Relaxed structures from a DFT study of Fe on Ir's site at the 1/2⟨110⟩ 60° dislocation in Ir (Fm-3m)

They can include metastable forms and reference structures, such as a clean host or a free molecule. Learned potentials proposed many of the starting structures, and made any amorphous part.

The defect in the dipole's cell (FeIr629, net moment 2 μB), relaxed in PBEsol with the first 420 atoms held:
630
Lattice="41.2196 0 -0.6772 1.2199 26.5685 0.7014 0 0 8.1259" pbc="T T T"
Ir 24.336 1.26 -0.314
Ir 35.643 3.057 -0.193
Ir 30.854 3.17 -0.224
Ir 26.027 3.374 -0.24
Ir 32.51 5.323 -0.163
Ir 27.737 5.492 -0.171
Ir 22.82 5.698 -0.175
Ir 40.429 3.069 -0.131
Ir 37.247 5.254 -0.142
Ir 34.148 7.5 -0.118
Ir 38.822 7.468 -0.115
Ir 29.502 7.641 -0.119
Ir 24.94 7.872 -0.109
Ir 20.484 8.04 -0.073
Ir 26.536 10.019 -0.053
Ir 16.011 7.983 0.024
Ir 21.998 10.23 -0.01
Ir 23.564 12.403 0.025
Ir 17.475 10.246 0.074
Ir 19.005 12.484 0.07
Ir 15.953 14.682 0.139
Ir 20.551 14.695 0.09
Ir 22.118 16.889 0.12
Ir 12.946 10.178 0.213
Ir 14.444 12.432 0.158
Ir 11.351 14.57 0.23
Ir 23.715 19.074 0.159
Ir 11.497 7.925 0.259
Ir 9.859 12.287 0.304
Ir 23.893 25.694 0.313
Ir 8.376 9.992 0.387
Ir 5.27 12.09 0.448
Ir 6.76 14.384 0.36
Ir 2.274 7.549 0.544
Ir 6.922 7.704 0.468
Ir 3.773 9.811 0.503
Ir 2.463 0.949 0.604
Ir 3.997 3.19 0.607
Ir 0.762 5.301 0.563
Ir 5.506 5.436 0.586
Ir 7.292 1.122 0.678
Ir 8.803 3.365 0.669
Ir 10.305 5.602 0.677
Ir 12.145 1.304 0.775
Ir 17.028 1.386 0.948
Ir 13.699 3.519 0.879
Ir 21.9 1.357 1.022
Ir 18.641 3.585 1.041
Ir 26.766 1.15 1.052
Ir 33.252 3.097 1.143
Ir 28.447 3.265 1.122
Ir 23.597 3.489 1.104
Ir 15.245 5.711 1.092
Ir 38.034 3.048 1.187
Ir 34.88 5.274 1.2
Ir 39.614 5.263 1.228
Ir 30.131 5.398 1.186
Ir 25.317 5.599 1.183
Ir 20.22 5.746 1.175
Ir 36.484 7.469 1.239
Ir 41.159 7.496 1.235
Ir 31.819 7.558 1.235
Ir 27.206 7.746 1.238
Ir 18.258 8.008 1.315
Ir 22.705 7.995 1.259
Ir 24.265 10.141 1.319
Ir 19.733 10.259 1.379
Ir 25.842 12.299 1.363
Ir 21.284 12.469 1.398
Ir 22.851 14.649 1.43
Ir 5.482 23.209 1.39
Ir 6.988 25.452 1.382
Ir 13.752 7.978 1.495
Ir 15.216 10.219 1.49
Ir 16.726 12.467 1.462
Ir 13.652 14.636 1.533
Ir 18.251 14.704 1.465
Ir 15.171 16.891 1.512
Ir 19.802 16.921 1.481
Ir 12.038 19.034 1.535
Ir 16.707 19.131 1.51
Ir 21.382 19.122 1.511
Ir 8.789 21.141 1.481
Ir 13.537 21.285 1.504
Ir 18.272 21.353 1.531
Ir 10.291 23.387 1.456
Ir 15.081 23.522 1.514
Ir 11.82 25.629 1.454
Ir 12.154 12.372 1.579
Ir 9.054 14.484 1.645
Ir 10.546 16.768 1.584
Ir 7.398 18.868 1.626
Ir 23.007 21.306 1.554
Ir 24.653 23.467 1.613
Ir 19.867 23.557 1.579
Ir 16.652 25.742 1.564
Ir 21.483 25.749 1.647
Ir 9.222 7.81 1.74
Ir 10.664 10.097 1.656
Ir 7.565 12.187 1.735
Ir 5.95 16.577 1.71
Ir 26.309 25.604 1.682
Ir 6.079 9.893 1.807
Ir 4.466 14.286 1.794
Ir 0.049 0.886 1.904
Ir 1.602 3.119 1.934
Ir 3.131 5.362 1.928
Ir 4.603 7.618 1.871
Ir 1.461 9.747 1.895
Ir 2.972 12.011 1.86
Ir 4.875 1.031 1.997
Ir 6.399 3.274 1.99
Ir 7.892 5.521 1.958
Ir 9.719 1.218 2.072
Ir 11.224 3.461 2.081
Ir 14.583 1.353 2.225
Ir 19.468 1.397 2.347
Ir 16.165 3.555 2.34
Ir 12.782 5.647 2.277
Ir 24.336 1.26 2.395
Ir 21.138 3.581 2.435
Ir 35.643 3.057 2.515
Ir 30.854 3.17 2.485
Ir 26.027 3.374 2.469
Ir 32.51 5.323 2.546
Ir 27.737 5.492 2.538
Ir 17.706 5.741 2.507
Ir 22.82 5.698 2.534
Ir 40.429 3.069 2.577
Ir 37.247 5.254 2.567
Ir 34.148 7.5 2.59
Ir 38.822 7.468 2.594
Ir 29.502 7.641 2.589
Ir 24.94 7.872 2.6
Ir 20.484 8.04 2.636
Ir 16.011 7.983 2.732
Ir 26.536 10.019 2.656
Ir 21.998 10.23 2.698
Ir 23.564 12.403 2.733
Ir 4.559 25.355 2.693
Ir 17.475 10.246 2.783
Ir 19.005 12.484 2.778
Ir 15.953 14.682 2.848
Ir 20.551 14.695 2.799
Ir 17.486 16.921 2.847
Ir 22.118 16.889 2.828
Ir 6.395 21.055 2.807
Ir 11.166 21.22 2.848
Ir 7.888 23.301 2.78
Ir 12.688 23.464 2.837
Ir 9.407 25.544 2.772
Ir 12.946 10.178 2.922
Ir 14.444 12.432 2.867
Ir 11.351 14.57 2.938
Ir 12.857 16.839 2.896
Ir 9.711 18.96 2.923
Ir 14.371 19.093 2.871
Ir 19.045 19.142 2.863
Ir 23.715 19.074 2.867
Ir 15.905 21.333 2.87
Ir 20.639 21.343 2.898
Ir 17.475 23.554 2.904
Ir 14.233 25.7 2.857
Ir 11.497 7.925 2.968
Ir 9.859 12.287 3.013
Ir 8.244 16.68 2.993
Ir 22.258 23.529 2.953
Ir 23.893 25.694 3.022
Ir 19.07 25.762 2.969
Ir 8.376 9.992 3.096
Ir 6.76 14.384 3.069
Ir 5.106 18.754 3.079
Ir 6.922 7.704 3.177
Ir 3.773 9.811 3.212
Ir 5.27 12.09 3.156
Ir 2.463 0.949 3.312
Ir 3.997 3.19 3.316
Ir 0.762 5.301 3.272
Ir 5.506 5.436 3.295
Ir 2.274 7.549 3.253
Ir 7.292 1.122 3.386
Ir 8.803 3.365 3.377
Ir 10.305 5.602 3.386
Ir 12.145 1.304 3.484
Ir 13.699 3.519 3.587
Ir 17.028 1.386 3.657
Ir 21.9 1.357 3.731
Ir 18.641 3.585 3.749
Ir 26.766 1.15 3.761
Ir 28.447 3.265 3.831
Ir 23.597 3.489 3.813
Ir 15.245 5.711 3.801
Ir 38.034 3.048 3.895
Ir 33.252 3.097 3.852
Ir 34.88 5.274 3.908
Ir 39.614 5.263 3.937
Ir 30.131 5.398 3.894
Ir 25.317 5.599 3.892
Ir 20.22 5.746 3.883
Ir 36.484 7.469 3.947
Ir 41.159 7.496 3.944
Ir 31.819 7.558 3.943
Ir 27.206 7.746 3.947
Ir 18.258 8.008 4.023
Ir 22.705 7.995 3.968
Ir 24.265 10.141 4.028
Ir 19.733 10.259 4.088
Ir 25.842 12.299 4.071
Ir 21.284 12.469 4.106
Ir 22.851 14.649 4.139
Ir 5.482 23.209 4.098
Ir 6.988 25.452 4.091
Ir 13.752 7.978 4.203
Ir 15.216 10.219 4.199
Ir 16.726 12.467 4.17
Ir 13.652 14.636 4.241
Ir 18.251 14.704 4.174
Ir 15.171 16.891 4.221
Ir 19.802 16.921 4.19
Ir 12.038 19.034 4.244
Ir 16.707 19.132 4.218
Ir 21.382 19.122 4.219
Ir 8.789 21.141 4.19
Ir 13.537 21.285 4.213
Ir 18.272 21.353 4.239
Ir 10.291 23.387 4.164
Ir 15.081 23.522 4.222
Ir 11.82 25.629 4.163
Ir 12.154 12.372 4.288
Ir 10.546 16.768 4.292
Ir 7.398 18.868 4.335
Ir 23.007 21.306 4.263
Ir 24.653 23.467 4.322
Ir 19.867 23.557 4.287
Ir 16.652 25.742 4.273
Ir 9.222 7.81 4.449
Ir 10.664 10.097 4.365
Ir 7.565 12.187 4.444
Ir 9.054 14.484 4.353
Ir 5.95 16.577 4.419
Ir 26.309 25.604 4.39
Ir 21.483 25.749 4.355
Ir 6.079 9.893 4.516
Ir 4.466 14.286 4.503
Ir 0.049 0.886 4.613
Ir 1.602 3.119 4.642
Ir 3.131 5.362 4.637
Ir 4.603 7.618 4.579
Ir 1.461 9.747 4.604
Ir 2.972 12.011 4.569
Ir 4.875 1.031 4.705
Ir 6.399 3.274 4.699
Ir 7.892 5.521 4.667
Ir 9.719 1.218 4.78
Ir 11.224 3.461 4.79
Ir 14.583 1.353 4.933
Ir 16.165 3.555 5.048
Ir 12.782 5.647 4.985
Ir 24.336 1.26 5.103
Ir 19.468 1.397 5.056
Ir 21.138 3.581 5.144
Ir 35.643 3.057 5.224
Ir 30.854 3.17 5.194
Ir 26.027 3.374 5.178
Ir 27.737 5.492 5.246
Ir 17.706 5.741 5.216
Ir 22.82 5.698 5.243
Ir 40.429 3.069 5.286
Ir 32.51 5.323 5.254
Ir 37.247 5.254 5.275
Ir 34.148 7.5 5.299
Ir 38.822 7.468 5.302
Ir 29.502 7.641 5.298
Ir 24.94 7.872 5.308
Ir 20.484 8.04 5.344
Ir 16.011 7.983 5.441
Ir 26.536 10.019 5.365
Ir 21.998 10.23 5.407
Ir 23.564 12.403 5.442
Ir 4.559 25.355 5.402
Ir 17.475 10.246 5.492
Ir 19.005 12.484 5.487
Ir 20.551 14.695 5.508
Ir 22.118 16.889 5.537
Ir 6.395 21.055 5.516
Ir 7.888 23.301 5.489
Ir 12.688 23.464 5.546
Ir 9.407 25.544 5.481
Ir 12.946 10.178 5.63
Ir 14.444 12.432 5.576
Ir 11.351 14.57 5.647
Ir 15.953 14.682 5.556
Ir 12.857 16.839 5.605
Ir 17.486 16.921 5.556
Ir 9.711 18.96 5.631
Ir 14.371 19.093 5.58
Ir 19.045 19.142 5.572
Ir 23.715 19.074 5.576
Ir 11.166 21.22 5.557
Ir 15.905 21.333 5.579
Ir 20.639 21.343 5.607
Ir 17.475 23.554 5.613
Ir 14.233 25.7 5.565
Ir 11.497 7.925 5.676
Ir 9.859 12.287 5.722
Ir 8.244 16.68 5.702
Ir 22.258 23.529 5.662
Ir 23.893 25.694 5.73
Ir 19.07 25.762 5.678
Ir 8.376 9.992 5.804
Ir 6.76 14.384 5.778
Ir 5.106 18.754 5.788
Ir 6.922 7.704 5.885
Ir 3.773 9.811 5.921
Ir 5.27 12.09 5.865
Ir 2.463 0.949 6.021
Ir 3.997 3.19 6.024
Ir 0.762 5.301 5.981
Ir 5.506 5.436 6.003
Ir 2.274 7.549 5.961
Ir 7.292 1.122 6.095
Ir 8.803 3.365 6.086
Ir 10.305 5.602 6.094
Ir 12.145 1.304 6.192
Ir 13.699 3.519 6.296
Ir 17.028 1.386 6.366
Ir 21.9 1.357 6.439
Ir 26.766 1.15 6.47
Ir 28.447 3.265 6.539
Ir 23.597 3.489 6.521
Ir 18.641 3.585 6.458
Ir 15.245 5.711 6.509
Ir 38.034 3.048 6.604
Ir 33.252 3.097 6.561
Ir 34.88 5.274 6.617
Ir 39.614 5.263 6.645
Ir 30.131 5.398 6.603
Ir 25.317 5.599 6.6
Ir 20.22 5.746 6.592
Ir 36.484 7.469 6.656
Ir 41.159 7.496 6.652
Ir 31.819 7.558 6.652
Ir 27.206 7.746 6.655
Ir 18.258 8.008 6.732
Ir 22.705 7.995 6.677
Ir 24.265 10.141 6.737
Ir 19.733 10.259 6.796
Ir 25.842 12.299 6.78
Ir 21.284 12.469 6.815
Ir 22.851 14.649 6.848
Ir 5.482 23.209 6.807
Ir 6.988 25.452 6.799
Ir 13.752 7.978 6.912
Ir 15.216 10.219 6.908
Ir 16.726 12.467 6.879
Ir 18.251 14.704 6.882
Ir 15.171 16.891 6.929
Ir 19.802 16.921 6.899
Ir 16.707 19.132 6.927
Ir 21.382 19.122 6.928
Ir 8.789 21.141 6.899
Ir 13.537 21.285 6.922
Ir 18.272 21.353 6.948
Ir 10.291 23.387 6.873
Ir 15.081 23.522 6.931
Ir 11.82 25.629 6.871
Ir 12.154 12.372 6.997
Ir 13.652 14.636 6.95
Ir 10.546 16.768 7.001
Ir 7.398 18.868 7.043
Ir 12.038 19.034 6.952
Ir 23.007 21.306 6.971
Ir 24.653 23.467 7.03
Ir 19.867 23.557 6.996
Ir 16.652 25.742 6.982
Ir 10.664 10.097 7.074
Ir 9.054 14.484 7.062
Ir 5.95 16.577 7.128
Ir 26.309 25.604 7.099
Ir 21.483 25.749 7.064
Ir 9.222 7.81 7.158
Ir 6.079 9.893 7.224
Ir 7.565 12.187 7.153
Ir 4.466 14.286 7.211
Ir 0.049 0.886 7.322
Ir 3.131 5.362 7.346
Ir 4.603 7.618 7.288
Ir 1.461 9.747 7.313
Ir 2.972 12.011 7.277
Ir 4.875 1.031 7.414
Ir 1.602 3.119 7.351
Ir 6.399 3.274 7.407
Ir 7.892 5.521 7.376
Ir 9.719 1.218 7.489
Ir 11.224 3.461 7.498
Ir 14.583 1.353 7.642
Ir 12.782 5.647 7.694
Ir 19.468 1.397 7.765
Ir 16.165 3.555 7.757
Ir 21.138 3.581 7.852
Ir 17.706 5.741 7.925
Ir 4.559 25.355 8.11
Ir 6.395 21.055 8.225
Ir 7.888 23.301 8.198
Ir 9.407 25.544 8.19
Ir 12.857 16.839 8.313
Ir 17.486 16.921 8.265
Ir 9.711 18.96 8.34
Ir 14.371 19.093 8.289
Ir 19.045 19.142 8.28
Ir 11.166 21.22 8.266
Ir 15.905 21.333 8.287
Ir 20.639 21.343 8.316
Ir 12.688 23.464 8.254
Ir 17.475 23.554 8.321
Ir 14.233 25.7 8.274
Ir 8.244 16.68 8.411
Ir 22.258 23.529 8.371
Ir 19.07 25.762 8.387
Ir 5.106 18.754 8.497
Ir 34.02 0.871 -0.261
Ir 29.192 1.039 -0.292
Ir 38.846 0.852 -0.191
Ir 35.734 9.694 -0.085
Ir 40.365 9.704 -0.111
Ir 31.113 9.81 -0.073
Ir 37.291 11.902 -0.063
Ir 38.82 14.138 -0.053
Ir 40.332 16.382 -0.075
Ir 41.796 18.628 -0.054
Ir 32.693 11.982 -0.034
Ir 28.119 12.185 -0.006
Ir 34.266 14.158 0.004
Ir 29.711 14.355 0.036
Ir 35.813 16.366 0.038
Ir 25.146 14.571 0.064
Ir 31.297 16.518 0.084
Ir 26.731 16.742 0.108
Ir 37.25 18.611 0.133
Ir 32.92 18.653 0.164
Ir 28.349 18.903 0.159
Ir 35.199 20.808 0.237
Ir 30.18 21.048 0.212
Ir 25.384 21.24 0.206
Ir 40.237 20.882 0.27
Ir 36.814 23.004 0.338
Ir 31.904 23.154 0.287
Ir 27.057 23.379 0.269
Ir 28.733 25.497 0.338
Ir 3.661 16.478 0.444
Ir 38.459 25.209 0.428
Ir 33.599 25.273 0.368
Ir 2.17 14.212 0.515
Ir 41.78 23.072 0.467
Ir 0.67 11.954 0.553
Ir 36.43 0.845 1.12
Ir 31.611 0.939 1.076
Ir 33.42 9.737 1.276
Ir 38.051 9.681 1.259
Ir 28.819 9.907 1.289
Ir 34.991 11.927 1.308
Ir 39.589 11.916 1.265
Ir 30.402 12.078 1.334
Ir 36.543 14.126 1.333
Ir 41.101 14.163 1.254
Ir 38.068 16.367 1.335
Ir 3.973 20.984 1.347
Ir 2.132 25.278 1.273
Ir 31.985 14.234 1.375
Ir 27.432 14.469 1.406
Ir 33.566 16.403 1.412
Ir 39.528 18.626 1.4
Ir 29.021 16.635 1.451
Ir 24.429 16.828 1.468
Fe 35.08 18.556 1.483
Ir 30.639 18.789 1.505
Ir 26.04 19.001 1.513
Ir 32.65 20.931 1.569
Ir 37.773 20.864 1.588
Ir 27.773 21.152 1.565
Ir 29.474 23.273 1.631
Ir 34.353 23.032 1.663
Ir 39.321 23.041 1.741
Ir 36.026 25.215 1.746
Ir 31.163 25.383 1.704
Ir 40.91 25.241 1.847
Ir 1.381 16.412 1.886
Ir 2.835 18.653 1.852
Ir 34.02 0.872 2.448
Ir 29.192 1.039 2.417
Ir 1.48 20.937 2.427
Ir 38.848 0.853 2.518
Ir 35.734 9.694 2.623
Ir 40.366 9.704 2.598
Ir 31.113 9.81 2.636
Ir 37.292 11.902 2.643
Ir 40.331 16.383 2.632
Ir 41.797 18.627 2.65
Ir 32.692 11.981 2.677
Ir 28.119 12.184 2.702
Ir 38.819 14.14 2.653
Ir 34.265 14.16 2.709
Ir 29.711 14.355 2.746
Ir 35.808 16.376 2.723
Ir 3.048 23.115 2.668
Ir 25.146 14.571 2.773
Ir 31.296 16.515 2.789
Ir 26.731 16.741 2.816
Ir 32.912 18.642 2.824
Ir 37.256 18.601 2.779
Ir 28.349 18.903 2.863
Ir 35.247 20.837 2.918
Ir 30.181 21.048 2.919
Ir 25.383 21.24 2.915
Ir 40.24 20.883 2.981
Ir 36.832 23.014 3.046
Ir 31.904 23.153 2.993
Ir 27.057 23.379 2.978
Ir 28.733 25.497 3.047
Ir 38.464 25.213 3.135
Ir 33.598 25.274 3.075
Ir 2.17 14.212 3.225
Ir 3.662 16.478 3.154
Ir 41.781 23.073 3.176
Ir 0.67 11.954 3.262
Ir 36.431 0.845 3.829
Ir 31.611 0.938 3.785
Ir 33.42 9.737 3.984
Ir 38.05 9.685 3.969
Ir 28.818 9.905 3.998
Ir 34.991 11.923 4.016
Ir 39.589 11.918 3.974
Ir 30.4 12.073 4.043
Ir 36.544 14.127 4.038
Ir 41.101 14.163 3.962
Ir 38.071 16.367 4.042
Ir 2.132 25.278 3.981
Ir 31.986 14.239 4.082
Ir 27.432 14.467 4.114
Ir 33.558 16.402 4.122
Ir 39.53 18.621 4.097
Ir 3.971 20.984 4.056
Ir 29.019 16.634 4.159
Ir 24.429 16.828 4.177
Ir 35.081 18.557 4.199
Ir 30.636 18.786 4.206
Ir 26.044 19.001 4.223
Ir 32.634 20.931 4.276
Ir 37.77 20.858 4.295
Ir 27.772 21.151 4.273
Ir 29.472 23.273 4.339
Ir 34.347 23.037 4.369
Ir 39.316 23.041 4.449
Ir 31.162 25.383 4.413
Ir 36.028 25.215 4.454
Ir 1.38 16.412 4.594
Ir 2.832 18.654 4.562
Ir 40.908 25.24 4.556
Ir 29.191 1.039 5.125
Ir 1.474 20.935 5.135
Ir 34.02 0.872 5.157
Ir 38.848 0.854 5.227
Ir 35.735 9.693 5.332
Ir 40.366 9.704 5.307
Ir 31.113 9.809 5.345
Ir 40.332 16.383 5.34
Ir 37.289 11.911 5.352
Ir 32.692 11.982 5.385
Ir 28.118 12.183 5.411
Ir 38.821 14.14 5.362
Ir 34.265 14.155 5.42
Ir 35.824 16.345 5.445
Ir 41.785 18.629 5.365
Ir 3.045 23.114 5.376
Ir 29.711 14.353 5.454
Ir 25.147 14.572 5.481
Ir 31.291 16.512 5.5
Ir 26.732 16.742 5.525
Ir 37.301 18.582 5.509
Ir 32.865 18.648 5.558
Ir 28.36 18.904 5.574
Ir 35.231 20.861 5.642
Ir 30.183 21.047 5.628
Ir 25.384 21.24 5.624
Ir 40.233 20.882 5.689
Ir 31.902 23.154 5.703
Ir 27.057 23.379 5.686
Ir 36.834 23.013 5.758
Ir 38.464 25.213 5.845
Ir 33.6 25.268 5.784
Ir 28.733 25.497 5.755
Ir 2.17 14.212 5.933
Ir 3.661 16.478 5.862
Ir 41.78 23.072 5.886
Ir 0.669 11.954 5.97
Ir 36.431 0.845 6.537
Ir 31.611 0.938 6.493
Ir 33.42 9.737 6.693
Ir 38.05 9.685 6.676
Ir 28.818 9.905 6.706
Ir 34.991 11.922 6.725
Ir 39.589 11.918 6.682
Ir 36.545 14.121 6.75
Ir 41.101 14.163 6.671
Ir 2.131 25.277 6.69
Ir 30.4 12.073 6.751
Ir 31.986 14.239 6.794
Ir 27.432 14.468 6.823
Ir 33.558 16.4 6.833
Ir 38.075 16.362 6.756
Ir 39.529 18.625 6.827
Ir 3.974 20.984 6.765
Ir 29.019 16.635 6.87
Ir 24.429 16.828 6.885
Ir 35.086 18.546 6.873
Ir 30.638 18.789 6.933
Ir 26.044 19.001 6.93
Ir 32.634 20.932 6.981
Ir 37.768 20.854 7.002
Ir 27.774 21.151 6.981
Ir 29.474 23.273 7.048
Ir 34.352 23.034 7.082
Ir 31.163 25.383 7.121
Ir 39.312 23.039 7.158
Ir 36.027 25.214 7.163
Ir 1.379 16.413 7.302
Ir 2.832 18.654 7.267
Ir 40.907 25.239 7.264
Ir 1.481 20.936 7.844
Ir 3.047 23.114 8.085
